Q: What does rev-vdW-DF2 give for RuCp2 adsorbed on Ru(10-15) precovered with 8.9 CO per nm² (cell cross-section 1.69 nm^2) (remark: an adsorbate's ring lies on the surface, and has nearly left its metal)?
A: The Bader net charge Q_ads is 0.05 e, the work function change upon adsorption, ΔΦ is -1.02 eV and the maximum harmonic vibrational wavenumber of the adsorbate is 3164 cm⁻¹.

Q: What does DFT-HSE06 give for an Al vacancy near the interface of pseudomorphic Al0.5Ga0.5N on GaN(0001) (Al0.5Ga0.5N side of interface 2, which is the N-polar (000-1) face of GaN, 6.0 Å in, 4 N nearest neighbours) (remark: one site in one model; the defect moves or rebonds away from this site)?
A: The net spin moment of the cell at charge +3 is 0.00 Bohr magnetons and the shortest distance between N atoms on opposite sides of the vacancy, charge state +3 is 1.26 Å.